First-principles data

PET-MAD-S 1.6+D3(BJ) (machine-learned potential) run on Ba3As2S8 in P-3m1, +0.75% biaxial strain in the (0001) plane finished: mean atomic volume = 27 Å³ per atom
DFT-LDA run on VMo3S7Se in P3m1, on the lattice of NbMo3S7Se finished: net magnetic moment μ = 0.0 μB per atom
DFT-LDA run on TiRu3 in I4/mmm finished: electronic density of states near the Fermi level (within about 0.2 eV) = 1.218 states/eV per atom, mean magnitude of the group velocity on the Fermi surface = 3.451 10⁵ m/s
DFT (PBEsol) run on RbHg2GaTe4 in I222 finished: hole effective mass (harmonic mean over directions) = 0.801 m₀, GH = 8.15 GPa, modulus of elasticity (Hill average) = 20.98 GPa, νH = 0.287, polycrystalline P-wave velocity = 2.093 km/s
HSE06 hybrid DFT run on CoCu3 in Pm-3m finished: compression modulus = 128 GPa
PBEsol+D3+SOC run on BaZnSi in P63/mmc, +2.4% biaxial strain in the (10-10) plane finished: electronic density of states near the Fermi level (within about 0.2 eV) = 0.375 states/eV per atom
DFT-LDA run on CoPt2 in Immm, spins up-down-up-down finished: net magnetic moment μ = 0.0 μB per atom
HSE06 hybrid DFT run on CdGaAlSe3Te in P1 (remark: doubtful: the result may have an error that comes from the set-up or the analysis) finished: compression modulus = 45 GPa
DFT (PBEsol) run on MoMnAs in P4/nmm finished: net magnetic moment μ = 0.0 μB per atom
rVV10 run on In2PbCl2Br2 in C2/m finished: effective mass of electrons = 0.50 m₀
rigid-ion Morse (force field) run on Ba3Sr5Ti8O24 in P4/mmm, -1.5% biaxial strain in the (110) plane finished: strain energy Es = 6.295 meV per atom, mean in-plane stress (negative in compression) = -5.569 GPa
HSE06+D3 run on C18H4F4N4Te4 in P-1 finished: crystal density = 2.919 g/cm3, average nearest-neighbor distance = 1.360 angstrom, unit cell dimension a = 4.354 angstrom, cell parameter along the b axis = 6.927 angstrom, length of lattice vector c = 16.43 angstrom, average nearest-neighbor distance at the 2-coordinate Te site = 2.094 angstrom